Simulation summary

PbSb2O6-type calcium metaantimonate, temperature: 300, mass of: Ca, mass: 137.3 | Boltzmann equation in r²SCAN, with Ca's mass set to 137.3 | average lattice thermal conductivity at 300 K (BTE, r2SCAN) with the atomic mass of one element changed: 10.40 W/m·K | phonon thermal conductivity κph in the highest-κ direction at 300 K, from the Boltzmann equation with r2SCAN and a modified mass for one element: 12.62 W/m·K | minimum over directions of the lattice thermal conductivity κl at 300 K from r2SCAN Boltzmann transport with mass substitution on one element: 5.97 W/m·K | ratio of κph along the most conductive direction to that along the least conductive at 300 K with one element assigned a different mass (Boltzmann transport, r²SCAN meta-GGA): 2.11 | r2SCAN BTE isotope-pure κph at T = 300 K, averaged over directions, with one element assigned a different mass: 10.63 W/m·K | average frequency-normalised phonon broadening at 300 K from Boltzmann transport in r2SCAN with a modified mass for one element: 0.84 %
Ca4S3Se (space group Pm-3m), temperature: 300, grain: 20, mass of: Se, mass: 32.1 | Boltzmann equation in r²SCAN, with Se's mass set to 32.1 | average lattice thermal conductivity at 300 K (BTE, r2SCAN) with the atomic mass of one element changed: 17.39 W/m·K | phonon thermal conductivity κph in the highest-κ direction at 300 K, from the Boltzmann equation with r2SCAN and a modified mass for one element: 17.39 W/m·K | minimum over directions of the lattice thermal conductivity κl at 300 K from r2SCAN Boltzmann transport with mass substitution on one element: 17.39 W/m·K | ratio of κph along the most conductive direction to that along the least conductive at 300 K with one element assigned a different mass (Boltzmann transport, r²SCAN meta-GGA): 1.00 | r2SCAN BTE isotope-pure κph at T = 300 K, averaged over directions, with one element assigned a different mass: 18.17 W/m·K | average frequency-normalised phonon broadening at 300 K from Boltzmann transport in r2SCAN with a modified mass for one element: 0.82 %
BeO2Zn (space group I-42d), temperature: 300, grain: 20, mass of: Zn, mass: 9.0 | Boltzmann equation in r²SCAN, with Zn's mass set to 9 | average lattice thermal conductivity at 300 K (BTE, r2SCAN) with the atomic mass of one element changed: 77.21 W/m·K | phonon thermal conductivity κph in the highest-κ direction at 300 K, from the Boltzmann equation with r2SCAN and a modified mass for one element: 80.26 W/m·K | minimum over directions of the lattice thermal conductivity κl at 300 K from r2SCAN Boltzmann transport with mass substitution on one element: 71.11 W/m·K | ratio of κph along the most conductive direction to that along the least conductive at 300 K with one element assigned a different mass (Boltzmann transport, r²SCAN meta-GGA): 1.13 | r2SCAN BTE isotope-pure κph at T = 300 K, averaged over directions, with one element assigned a different mass: 78.55 W/m·K | average frequency-normalised phonon broadening at 300 K from Boltzmann transport in r2SCAN with a modified mass for one element: 0.39 %
byströmite (magnesium antimonate), temperature: 300, mass of: Mg, mass: 121.8 | Boltzmann equation in r²SCAN, with Mg's mass set to 121.8 | average lattice thermal conductivity at 300 K (BTE, r2SCAN) with the atomic mass of one element changed: 26.17 W/m·K | phonon thermal conductivity κph in the highest-κ direction at 300 K, from the Boltzmann equation with r2SCAN and a modified mass for one element: 27.91 W/m·K | minimum over directions of the lattice thermal conductivity κl at 300 K from r2SCAN Boltzmann transport with mass substitution on one element: 25.30 W/m·K | ratio of κph along the most conductive direction to that along the least conductive at 300 K with one element assigned a different mass (Boltzmann transport, r²SCAN meta-GGA): 1.10 | r2SCAN BTE isotope-pure κph at T = 300 K, averaged over directions, with one element assigned a different mass: 27.99 W/m·K | average frequency-normalised phonon broadening at 300 K from Boltzmann transport in r2SCAN with a modified mass for one element: 0.67 %
Ba3Cr2S6 (space group R-3c), temperature: 300, mass of: S, mass: 79.0 | Boltzmann equation in r²SCAN, with S's mass set to 79 (remark: without scattering by spins) | average lattice thermal conductivity at 300 K (BTE, r2SCAN) with the atomic mass of one element changed: 1.60 W/m·K | phonon thermal conductivity κph in the highest-κ direction at 300 K, from the Boltzmann equation with r2SCAN and a modified mass for one element: 1.95 W/m·K | minimum over directions of the lattice thermal conductivity κl at 300 K from r2SCAN Boltzmann transport with mass substitution on one element: 1.43 W/m·K | ratio of κph along the most conductive direction to that along the least conductive at 300 K with one element assigned a different mass (Boltzmann transport, r²SCAN meta-GGA): 1.37 | r2SCAN BTE isotope-pure κph at T = 300 K, averaged over directions, with one element assigned a different mass: 1.61 W/m·K | r2SCAN phonon thermal conductivity in the a direction at 300 K from Boltzmann transport theory with one element's mass artificially altered: 1.43 W/m·K
CdTe2Zn (space group P-4m2), temperature: 300, mass of: Cd, mass: 24.3 | Boltzmann equation in r²SCAN+rVV10, with Cd's mass set to 24.3 | average lattice thermal conductivity at 300 K (BTE, r2SCAN) with the atomic mass of one element changed: 8.84 W/m·K | phonon thermal conductivity κph in the highest-κ direction at 300 K, from the Boltzmann equation with r2SCAN and a modified mass for one element: 9.25 W/m·K | minimum over directions of the lattice thermal conductivity κl at 300 K from r2SCAN Boltzmann transport with mass substitution on one element: 8.01 W/m·K | ratio of κph along the most conductive direction to that along the least conductive at 300 K with one element assigned a different mass (Boltzmann transport, r²SCAN meta-GGA): 1.16 | r2SCAN BTE isotope-pure κph at T = 300 K, averaged over directions, with one element assigned a different mass: 9.06 W/m·K | average frequency-normalised phonon broadening at 300 K from Boltzmann transport in r2SCAN with a modified mass for one element: 1.30 %
CrMn2O6Sb (space group R3), temperature: 300, mass of: Mn, mass: 300.0 | Boltzmann equation in r²SCAN, with Mn's mass set to 300 (remark: without scattering by spins) | average lattice thermal conductivity at 300 K (BTE, r2SCAN) with the atomic mass of one element changed: 6.97 W/m·K | phonon thermal conductivity κph in the highest-κ direction at 300 K, from the Boltzmann equation with r2SCAN and a modified mass for one element: 7.53 W/m·K | minimum over directions of the lattice thermal conductivity κl at 300 K from r2SCAN Boltzmann transport with mass substitution on one element: 5.87 W/m·K | ratio of κph along the most conductive direction to that along the least conductive at 300 K with one element assigned a different mass (Boltzmann transport, r²SCAN meta-GGA): 1.28 | r2SCAN BTE isotope-pure κph at T = 300 K, averaged over directions, with one element assigned a different mass: 6.99 W/m·K | r2SCAN phonon thermal conductivity in the a direction at 300 K from Boltzmann transport theory with one element's mass artificially altered: 7.53 W/m·K
GaGeO3 (space group P-31m), temperature: 300, mass of: O, mass: 72.0 | Boltzmann equation in r²SCAN, with O's mass set to 72 | average lattice thermal conductivity at 300 K (BTE, r2SCAN) with the atomic mass of one element changed: 16.15 W/m·K | phonon thermal conductivity κph in the highest-κ direction at 300 K, from the Boltzmann equation with r2SCAN and a modified mass for one element: 18.38 W/m·K | minimum over directions of the lattice thermal conductivity κl at 300 K from r2SCAN Boltzmann transport with mass substitution on one element: 11.67 W/m·K | ratio of κph along the most conductive direction to that along the least conductive at 300 K with one element assigned a different mass (Boltzmann transport, r²SCAN meta-GGA): 1.58 | r2SCAN BTE isotope-pure κph at T = 300 K, averaged over directions, with one element assigned a different mass: 16.30 W/m·K | average frequency-normalised phonon broadening at 300 K from Boltzmann transport in r2SCAN with a modified mass for one element: 0.94 %
calcium metastannate (space group R-3), temperature: 300, grain: 20, mass of: Ca, mass: 24.3 | Boltzmann equation in r²SCAN+rVV10, with Ca's mass set to 24.3 | average lattice thermal conductivity at 300 K (BTE, r2SCAN) with the atomic mass of one element changed: 13.71 W/m·K | phonon thermal conductivity κph in the highest-κ direction at 300 K, from the Boltzmann equation with r2SCAN and a modified mass for one element: 15.24 W/m·K | minimum over directions of the lattice thermal conductivity κl at 300 K from r2SCAN Boltzmann transport with mass substitution on one element: 10.65 W/m·K | ratio of κph along the most conductive direction to that along the least conductive at 300 K with one element assigned a different mass (Boltzmann transport, r²SCAN meta-GGA): 1.43 | r2SCAN BTE isotope-pure κph at T = 300 K, averaged over directions, with one element assigned a different mass: 13.93 W/m·K | average frequency-normalised phonon broadening at 300 K from Boltzmann transport in r2SCAN with a modified mass for one element: 1.39 %
Al7InSb8 (space group F-43m), temperature: 300, mass of: Sb, mass: 74.9 | Boltzmann equation in r²SCAN+rVV10, with Sb's mass set to 74.9 | average lattice thermal conductivity at 300 K (BTE, r2SCAN) with the atomic mass of one element changed: 27.78 W/m·K | phonon thermal conductivity κph in the highest-κ direction at 300 K, from the Boltzmann equation with r2SCAN and a modified mass for one element: 27.78 W/m·K | minimum over directions of the lattice thermal conductivity κl at 300 K from r2SCAN Boltzmann transport with mass substitution on one element: 27.78 W/m·K | ratio of κph along the most conductive direction to that along the least conductive at 300 K with one element assigned a different mass (Boltzmann transport, r²SCAN meta-GGA): 1.00 | r2SCAN BTE isotope-pure κph at T = 300 K, averaged over directions, with one element assigned a different mass: 28.17 W/m·K | average frequency-normalised phonon broadening at 300 K from Boltzmann transport in r2SCAN with a modified mass for one element: 0.33 %
AlCu2InS4 (space group I-4), temperature: 300, mass of: In, mass: 27.0 | Boltzmann equation in r²SCAN, with In's mass set to 27 | average lattice thermal conductivity at 300 K (BTE, r2SCAN) with the atomic mass of one element changed: 4.89 W/m·K | phonon thermal conductivity κph in the highest-κ direction at 300 K, from the Boltzmann equation with r2SCAN and a modified mass for one element: 5.00 W/m·K | minimum over directions of the lattice thermal conductivity κl at 300 K from r2SCAN Boltzmann transport with mass substitution on one element: 4.68 W/m·K | ratio of κph along the most conductive direction to that along the least conductive at 300 K with one element assigned a different mass (Boltzmann transport, r²SCAN meta-GGA): 1.07 | r2SCAN BTE isotope-pure κph at T = 300 K, averaged over directions, with one element assigned a different mass: 4.91 W/m·K | average frequency-normalised phonon broadening at 300 K from Boltzmann transport in r2SCAN with a modified mass for one element: 3.28 %
AlCuGeS4 (space group I-4), temperature: 300, mass of: Al, mass: 65.4 | Boltzmann equation in r²SCAN, with Al's mass set to 65.4 | average lattice thermal conductivity at 300 K (BTE, r2SCAN) with the atomic mass of one element changed: 11.46 W/m·K | phonon thermal conductivity κph in the highest-κ direction at 300 K, from the Boltzmann equation with r2SCAN and a modified mass for one element: 14.37 W/m·K | minimum over directions of the lattice thermal conductivity κl at 300 K from r2SCAN Boltzmann transport with mass substitution on one element: 10.01 W/m·K | ratio of κph along the most conductive direction to that along the least conductive at 300 K with one element assigned a different mass (Boltzmann transport, r²SCAN meta-GGA): 1.44 | r2SCAN BTE isotope-pure κph at T = 300 K, averaged over directions, with one element assigned a different mass: 11.68 W/m·K | average frequency-normalised phonon broadening at 300 K from Boltzmann transport in r2SCAN with a modified mass for one element: 1.50 %